First-principles data

an optimally tuned hybrid (PBE-based) predicts that SrAcAlO4 (I4mm) has a tuned share of exact exchange at short range of 28.3 % and a spread of the Wannier function that it's tuned on of 1.26 Å². r²SCAN+rVV10 gives hexagonal La2Tl2Te (P6_3/mmc) a computed band gap of 0.00 eV. Boltzmann equation in PET-MAD, on a structure that the potential relaxed and DFT didn't gives Bi2TiO5 (Cmc21) (temperature: 300) a mean lattice thermal conductivity at 300 K by the Boltzmann equation in a learned potential of 1.27 W/(m K), a lattice thermal conductivity in its best direction at 300 K by the Boltzmann equation in a learned potential of 1.58 W/(m K), a lattice thermal conductivity in its worst direction at 300 K by the Boltzmann equation in a learned potential of 1.01 W/(m K), a ratio of the best direction's lattice thermal conductivity to the worst's at 300 K by the Boltzmann equation in a learned potential of 1.56, a mean lattice thermal conductivity with one isotope of each element at 300 K by the Boltzmann equation in a learned potential of 1.28 W/(m K) and a mean width of the phonons, as a share of their frequency, at 300 K by the Boltzmann equation in a learned potential of 6.6 %. PBE, of the electrons alone, at long wavelengths predicts that orthorhombic NaTlPtS2 (Cmc2_1) has a refractive index of 3.173 and a birefringence of 0.759. HSE06 gives monoclinic LiWO3(OH)·H2O (P2_1) a computed band gap of 4.12 eV. HSE06 predicts that trigonal Y2O2Se (P-3m1) has a computed band gap of 3.20 eV. r2SCAN gives orthorhombic HfPdSi (Pnma) a mean absorption of a small sphere in water from 400 to 700 nm of 13.1 μm² per μm³. G0W0 from r²SCAN gives tetragonal Ba2HoTaO6 (I4/m) (remark: 4f levels left out) a least direct gap by G0W0 from r2SCAN of 5.64 eV and an excess of the least direct gap over the band gap by G0W0 from r2SCAN of 0.04 eV. r2SCAN gives orthorhombic Ba2SiSe3F2 (Pnma) a formation energy of -2.45 eV per atom. HSE06 predicts that orthorhombic Sc2Te3 (Fddd) has a computed least direct gap of 0.60 eV. r²SCAN+rVV10 gives rhombohedral NaScS2 (R3m) a formation energy of -2.00 eV per atom. r2SCAN predicts that cubic RhBe2Zn (Fm-3m) has a formation energy of -0.35 eV per atom. r2SCAN gives rhombohedral BaPtH6 (R-3m) a net magnetic moment of 0.00 μB per atom. linear response in PBEsol predicts that cubic YAl (Pm-3m) has an electron-phonon coupling λ of 0.21. PBEsol, at 300 K with vibrations gives Rh3Pb3Sn4 (Im-3m) a volume at 300 K with vibrations by PBEsol of 21.89 Å³ per atom. r²SCAN, from the optical spectrum gives SrPdSi (P213) a plasma energy of the free electrons of 2.56 eV.